Computed values

compound  symmetry  case  functional  remark  result  expt.
Bi16CrMoSb14Te48  Cm  -  r²SCAN+rVV10  -  ΔH_f -0.20 eV atom⁻¹  -
Th2HfTaON5  Pc  (010) surface  r²SCAN  -  IP 4.97 eV  -
calcium protactinium nitride (Ca2PaN3)  C2/c  -  HSE  -  calculated energy gap 2.89 eV  -
Ba5Zn2(BO3)4F2  C2/c  -  r²SCAN  -  incompressibility 70 GPa  -
intermetallic CoNi2  R-3m  double counting: fixed, kelvin: 600  r²SCAN+DMFT at 600 K with a fixed double counting  -  share of the density of states projected onto magnetic ions at the poorer gap edge in dynamical mean-field theory (0 if there is no gap or a wide band sets it) 0.00 %  -
Si5O4N4  Pmc2_1  He interstitial (He_i)  GGA-PBEsol  -  binding energy of a single interstitial He atom -0.26 eV; V(host + one He atom) − V(host) 1.8 Å³; change in total magnetization of the cell upon insertion of one He atom 0.00 Bohr magnetons  -
NaMg7Hg23BS32  Cm  -  HSEsol  -  total magnetic moment per atom 0.00 μB/atom  -
La15CuO24  C2  (11-1) surface  r²SCAN  -  surface energy per unit area 0.77 J/m2  -
intermetallic Tc3Pt  P6_3/mmc  slab: large  RPBE  −0.49 eV on another face  O adsorption energy (RPBE) -1.21 eV  -
lanthanum yttrium nitride (LaY2N3)  P6_1  -  HSE  -  calculated smallest direct band-gap energy E_g,dir 1.90 eV; calculated band gap with SOC 1.91 eV  -
lithium zinc tungsten oxide (Li4ZnWO6)  C2/m  ion: O, by: vacancy, directions: 1  HSE06 (on a learned potential's structures, which DFT didn't relax again where its forces were small, with any size correction from that potential's own relaxations, and in HSE06's lattice)  here with no correction for the supercell's size  O vacancy migration barrier along the lowest-energy path (HSE06) 2.23 eV  -
barium gallium antimonide (Ba3GaSb3)  Cmce  (1 0 0) slab  r²SCAN+rVV10  -  surface energy per unit area 0.42 J/m2  -
Ti9(SH)S17  P3m1  -  r²SCAN  -  ρ 3.03 g/cm3; atomization energy per atom 4.93 eV atom⁻¹; D(E_F) 0.322 per eV per atom  -
Th3N4 (thorium(IV) nitride)  R-3m  -  r²SCAN  -  ρ 10.50 g/cm3; atomization energy per atom 7.12 eV atom⁻¹  density = 10.5 g/cm³ (rhombohedral, theoretical (full) density)
intermetallic Ir2Pt2Zn  R-3m  -  DFT-LDA  -  ΔH_f -0.18 eV atom⁻¹  -
AgSbS2 (silver antimony sulfide)  Pnma  (1 0 0) slab  r²SCAN+rVV10  -  surface energy per unit area 0.15 J/m2  -